r²SCAN predicts that Ta5Al2C3 in R-3m (on the lattice of Ta5Ga2C3) has a D(E) averaged from about 0.2 eV below to about 0.2 eV above E_F of 0.200 states/eV per atom.

GGA-PBEsol predicts that RbCaVI2Cl4 in C2 (alternating spin-up and spin-down (110) planes) has a max. atomic spin moment m_s of 1.849 μB and an energy relative to the solution obtained from ferromagnetic initial spins of 5.07 meV per V atom.

LDA predicts that rosiaite-type lead metaantimonate (remark: doubtful: it includes the strain energy of another functional's geometry) has an E_f of -1.71 eV/atom.

WC gives Mg2Cu4SiGeS6Se2 in Cm (external pressure of 20 GPa) an average electron effective mass of 0.40 mₑ.

HSE predicts that Ba2Pt3HgSn4 in P-4m2 has a volume per atom of 25.0 A^3/atom.

HSE predicts that Na2SnBrI3 in I4mm (external pressure of 1.5 GPa) has a calculated smallest direct gap of 0.971 eV and a hole effective mass (harmonic mean over directions) of 0.095 mₑ.

EAM (force field) gives Co4NiPd3 in R-3m (remark: without LO-TO splitting) a top zone-centre optical mode of 279 cm⁻¹.

r2SCAN+D3(BJ) predicts that GeTiSe3 in R-3 (external pressure of 1.5 GPa) has a D(E) averaged from about 0.2 eV below to about 0.2 eV above E_F of 0.500 states/eV per atom, an electron spin polarization in an energy window around E_F of 70.70 % and a max. atomic spin moment m_s of 0.383 μB.

HSE predicts that CsSnBiBr6 in P-31c has a configurational energy (P312 ordering taken as zero) of -0.178 meV atom⁻¹.

PET-OMat-S (machine-learned potential) gives Ta8Nb2Ni in C2/m a B_0 of 189 GPa.

r2SCAN+D3(BJ) predicts that CdTe in R-3m has a hole effective mass (harmonic mean over directions) of 0.401 mₑ, a polycrystalline shear modulus in the Voigt-Reuss-Hill approximation of 11.91 GPa, a VRH Young's modulus of 30.46 GPa, an elastic stiffness coefficient c11 of 58.78 GPa and an elastic stiffness coefficient c12 of 24.62 GPa. Experimentally, CdTe (F-43m) has a shear modulus of 14.2 GPa. Experimentally, CdTe (cubic, F-43m) has a Young's modulus of 36.52 GPa. Experimentally, CdTe (zincblende, F-43m) has a hole mass of 0.66 m_e.

r²SCAN predicts that Ga5N2P2As in Imm2 (uniaxially strained by -2% along [010]) has an average electron effective mass of 0.11 mₑ.

HSE gives hexagonal La2O3 in P-3m1 (+1.5% shear strain between [1-100] and [0001]) a calculated smallest direct gap of 5.404 eV, a strain energy E_s of 0.750 meV atom⁻¹ and a shear stress σ_s of 0.950 GPa. In the lab, La2O3 (C-form, Ia-3) shows an optical gap of 5.6 eV (film, onset of strong absorption, UV absorption edge).

HSE predicts that CoAg7 in Fm-3m (remark: not the ground state) has a B_0 of 92 GPa.

rev-vdW-DF2 predicts that Mo2ZrS4Te2 in P-3m1 has a D(E) averaged from about 0.2 eV below to about 0.2 eV above E_F of 0.250 states/eV per atom.

r2SCAN+D3(BJ) predicts that CN6O in Pnma (external pressure of 1 GPa) has a calculated band-gap energy of 3.81 eV.

MACE-MPA-0 (machine-learned potential) gives CoPtNi5 in R3m a B_0 of 212 GPa.

BEEF-vdW predicts that BaSrMg2Si2 in P4mm has a volume per atom of 27.2 A^3/atom.

GGA-PBEsol gives Cr3Ni in Pm-3n a polycrystalline Poisson's ratio ν (Hill average) of 0.309, a longitudinal sound velocity v_l (polycrystalline) of 7.258 km/s, a transverse acoustic velocity v_T in polycrystalline form of 3.817 km/s and a Debye characteristic temperature from elastic data of 572.5 K.

AM05 gives TiFe2In in P4/mmm (spins up-down-up-down) a D(E) averaged from about 0.4 eV below to about 0.4 eV above E_F of 1.114 states/eV per atom and a max. atomic spin moment m_s of 0.563 μB.

r2SCAN+rVV10 gives 1T-HfSe2 in P-3m1 (+1.5% uniaxial strain along [1-100]) a hole effective mass (harmonic mean over directions) of 0.548 mₑ, a strain energy E_s of 2.021 meV atom⁻¹ and a σ (uniaxial, tension positive) of 1.762 GPa.

PET-OMat-S (machine-learned potential) gives BiAsTe3 in P21/m a lowest q = 0 optical phonon frequency ν_opt (minus sign if imaginary) of 21.11 cm⁻¹.

evGW0@r2SCAN predicts that Ba2LaTaO6 in R-3 ([1-100] axis strained by +1.5%, remaining dimensions unchanged) has a calculated smallest direct gap of 5.489 eV.

rVV10 gives C4H8N10O8 in P-1 (+3% biaxial strain in the (001) plane) a strain energy E_s of 1.599 meV atom⁻¹ and a mean in-plane stress (negative in compression) of 0.838 GPa.

HSE gives CoAu4Cu3 in Pmmm (remark: doubtful: the cell isn't fully relaxed) a D(E) averaged from about 0.2 eV below to about 0.2 eV above E_F of 0.199 states/eV per atom, an electron spin polarization in an energy window around E_F of -3.91 % and a max. atomic spin moment m_s of 2.386 μB.

r²SCAN gives InGa3Al2N6 in R3 (ε_biax = -3% in the (11-20) plane, all other strains zero) an average nearest-neighbor distance of 1.890 Å, a d_min(In–first shell) of 2.086 Å and a longest In–X distance (X = first-shell neighbor) of 2.100 Å.

LDA predicts that CeRhIn in P-62m ((0001) plane strained biaxially by +1.5%) has a D(E) averaged from about 0.2 eV below to about 0.2 eV above E_F of 1.819 states/eV per atom.

r2SCAN+D3(BJ) predicts that Hf2SnS2Se4 in P3m1 (external pressure of 1 GPa) has a calculated smallest direct gap of 1.631 eV.

B1WC gives Na2PbI4 in Imma (ordered, space group Imma, 62% unlike pairs) a calculated band-gap energy of 2.12 eV.

r²SCAN gives LiZnSeH in R-3m an E_f of -0.67 eV/atom.

HSE gives Zn2SnGeP4 in C2 (ordered, space group C2) a configurational energy (I-4 ordering taken as zero) of 4.006 meV atom⁻¹.

PBEsol+SOC predicts that SrRu2SiP in I4mm has a D(E) averaged from about 0.2 eV below to about 0.2 eV above E_F of 0.450 states/eV per atom.